The etch step HF(g) → F (on 3 Ta) + H (on 3 Ta) (HF breaking its H-F bond) on clean Ta-terminated θ-TaN(0001) (cell area 0.89 nm²) was studied in RPBE//r2SCAN+rVV10 (remark: not checked against measurements; its electronic state is in doubt; the surface is metastable, as it has a lower form), where its reactant adsorption energy before reaction (negative means binding) equals -0.05 eV and its reaction energy referenced to the separated reactants equals -2.68 eV. Within r2SCAN+rVV10, the ligand transfer F* + AlCl(CH3)2 → Cl* + AlF(CH3)2, which hands Cl to the added Zr atom (originally bonded to 6 F) on β-phase ZrF₄(100) with a single added ZrF₄ unit (cell area 1.54 nm²) (remark: not checked against measurements) is found to have a reactant adsorption energy before reaction (negative means binding) of -1.64 eV, a reaction energy from the separated reactants to the separated products of 0.15 eV, an energy of the adsorbed products relative to the separated reactants, before desorption of -1.89 eV and a reaction energy of the product desorption step of 2.04 eV. The reaction O-H* + Si2Cl6 → O-Si(SiCl3)Cl2* + HCl (first ligand exchange; SiCl3 = trichlorosilyl) on α-quartz SiO2(0001) with 9.7 geminal silanols per nm² (1.44 nm² cell) was studied in r2SCAN+rVV10 (remark: not checked against measurements), where its reactant adsorption energy (negative if bound) equals -0.55 eV, its reaction energy from separated reactants to separated products equals -0.21 eV, its reaction energy at the most stable site found, from separated reactants to separated products equals -0.37 eV, its E(adsorbed products) − E(separated reactants), before desorption equals -0.56 eV and its E_des (product) equals 0.35 eV. The etch step (*Ge)(*GeH)2Ge(CH3) + HF(g) → (*Ge)(*GeH)GeF(CH3) + *GeH2 (HF breaking the Ge-Ge chain bond) on H-terminated Ge(110) (one H per surface Ge atom) (in-plane cell area of 1.36 nm²) was studied in HSE06-D3(BJ)//r2SCAN+rVV10 with a ωB97M-V cluster correction (remark: not checked against measurements), where its E_ads of the reactant (negative if bound) equals -0.16 eV and its ΔE_rxn from isolated reactants to product equals 0.73 eV. The reaction N-AlEt2* + NH2 → N-AlEt(CH2CH2)* + NH3 (hydrogen abstraction by a radical; following N-H* + AlEt3 → N-AlEt2* + C2H6; the grafted Al is bonded to one N and one NH2 of the surface) on AlN(101̄0) slab whose top Al atoms each carry one NH₂ and whose top N atoms each carry one H (simulation cell of area 0.93 nm²) was studied in RPBE//r2SCAN+rVV10 (remark: not checked against measurements; no other adsorption site was searched), where its E_ads before reaction (negative = bound) equals 0.03 eV. Within r2SCAN+rVV10, the reaction Ni(CO)4 → Ni(CO)3* + CO* (dissociative adsorption) on bare Co(0001) (0.84 nm² cell) (remark: not checked against measurements) is found to have a reactant adsorption energy (negative if bound) of -2.97 eV and an energy of reaction, from isolated reactants to product of -3.21 eV. Within HSE06-D3(BJ)//r2SCAN+rVV10 with a ωB97M-V cluster correction, the reaction N-AlMe(NH2)* + NH3 → N-Al(NH2)2* + CH4 (co-reactant's ligand exchange; following N-H* + AlMe3 → N-AlMe2* + CH4 and then N-AlMe2* + NH3 → N-AlMe(NH2)* + CH4; the grafted Al is bonded to one N and two NH2 of the surface) on β-Si₃N₄(0001) surface with 6.0 NH₂/nm² and 6.0 NH/nm² (simulation cell of area 1.50 nm²) (remark: not checked against measurements) is found to have an E_ads before reaction (negative = bound) of -0.43 eV, a reaction energy from separated reactants to separated products of -0.89 eV, an energy of reaction with all products still adsorbed, relative to the isolated reactants of -1.05 eV and an energy cost of releasing the product molecule from the surface into the gas phase of 0.16 eV. Within rev-vdW-DF2//r2SCAN+rVV10, the reaction NH2(g) + H* → NH3(g) (abstraction by a radical) at a surface N adatom on H-covered GaN(0001)-2×2 with N adatoms (1.05 nm² cell) (remark: not checked against measurements; the surface has already gained unpaired spins) is found to have a reactant adsorption energy (negative if bound) of -1.71 eV. Within HSE06-D3(BJ)//r2SCAN+rVV10 with a CCSD(T) cluster correction, the etch step (*C)3Si• + CH3F(g) → (*C)3SiF + CH3(g) (the dangling bond taking F from CH3F) on H-covered 4H-SiC(0001) with one adatom bound to each topmost Si (in-plane cell area of 0.98 nm²) (remark: not checked against measurements; on the hexagonally stacked one of this polytype's two terraces) is found to have an E_ads of the reactant (negative if bound) of -0.12 eV, a reaction energy from separated reactants to separated products of -1.92 eV, a reaction energy ΔEr (free reactants to adsorbed products, desorption excluded) of -2.04 eV and an energy required to desorb the volatile reaction product of 0.12 eV. The etch step HF(g) → F (on 1 Y) + H (on 1 O) (HF splitting its H-F bond, starting over Y and O) on Y₂O₃(111) (bixbyite, Ia-3, fluorinated surface, 9.3 F/nm²) (cell area 1.94 nm²) was studied in rev-vdW-DF2//r2SCAN+rVV10 (remark: not checked against measurements; the surface has many forms, and lower ones may exist), where its reactant adsorption energy before reaction (negative means binding) equals -0.65 eV and its reaction energy referenced to the separated reactants equals -1.41 eV. The reaction B2H6(g) → BH3* + BH3(g) (dissociative adsorption; one BH3 stays on the Ge atom) at the two atoms of one dimer (bare Ge and bare Sn) on otherwise H-passivated Ge(001)-2×1 surface (surface supercell of 2.56 nm²) was studied in HSE06-D3(BJ)//r2SCAN+rVV10 (remark: not checked against measurements), where its reactant adsorption energy (negative if bound) equals -0.43 eV, its reaction energy from separated reactants to separated products equals 1.09 eV and its reaction energy at the most stable site found, from separated reactants to separated products equals 0.91 eV. The etch step (*Si)2(*SiH)Si• + CHF3(g) → (*Si)2(*SiH)SiF + CHF2(g) (the dangling bond taking F from CHF3) on Si(100)-(2×1):H with one H per dimer atom (in-plane cell area of 1.18 nm²) was studied in r2SCAN+rVV10 (remark: not checked against measurements), where its E_ads of the reactant (negative if bound) equals -0.21 eV, its reaction energy from separated reactants to separated products equals -0.38 eV, its reaction energy ΔEr (free reactants to adsorbed products, desorption excluded) equals -0.58 eV and its energy required to desorb the volatile reaction product equals 0.20 eV. Within rev-vdW-DF2//r2SCAN+rVV10, the etch step *GaCl + HCl(g) → *GaCl-Cl + H (on 1 As), where Cl is shared with Ga (HCl splitting its H-Cl bond; once the site has reacted with 1 HCl) on bare GaAs(110) (1.35 nm² cell) (remark: not checked against measurements) is found to have an E_ads of the reactant (negative if bound) of -0.67 eV and a ΔE_rxn from isolated reactants to product of -0.33 eV. The ligand transfer F* + SiBr4 → Br* + SiFBr3, which hands Br to a top In atom (originally bonded to 6 F) on (011̄2)-oriented InF₃ surface (cell area 1.17 nm²) was studied in r2SCAN+rVV10 (remark: not checked against measurements), where its reactant adsorption energy before reaction (negative means binding) equals -0.50 eV, its reaction energy from the separated reactants to the separated products equals -1.05 eV, its energy of the adsorbed products relative to the separated reactants, before desorption equals -1.29 eV and its reaction energy of the product desorption step equals 0.25 eV. Within HSE06-D3(BJ)//r2SCAN+rVV10, the etch step (*Ge)2SiCl2 + Cl(g) → (*Ge)SiCl3 + *Ge• (Cl• breaking the Si-Ge back bond, from the Si side; once the site has reacted with 1 Cl2) on Si₀.₅Ge₀.₅(100)-2×1 capped with one Cl per dimer atom (initial Si site coordination: 2 Cl at 2.03/2.09 Å + 2 Ge at 2.37/2.43 Å, A_cell = 1.22 nm²) (remark: not checked against measurements; includes the strain of a crowded layer; one random arrangement of the alloy; without the halogen atom's spin-orbit coupling) is found to have a reactant adsorption energy before reaction (negative means binding) of -0.30 eV. The reaction O-H* + Sn(NMe2)4 → O-Sn(NMe2)3* + HNMe2 (first ligand exchange) on hydroxylated monoclinic-phase ZrO₂(1̄11) slab with 2.3 on-top OH, 2.3 bridging OH and 2.3 H₂O per nm² (surface supercell of 1.33 nm²) was studied in ωB97M-V//r2SCAN+rVV10 (remark: not checked against measurements), where its reactant adsorption energy (negative if bound) equals -1.23 eV, its reaction energy from separated reactants to separated products equals -0.22 eV, its reaction energy at the most stable site found, from separated reactants to separated products equals -1.56 eV, its E(adsorbed products) − E(separated reactants), before desorption equals -1.27 eV and its E_des (product) equals 1.05 eV.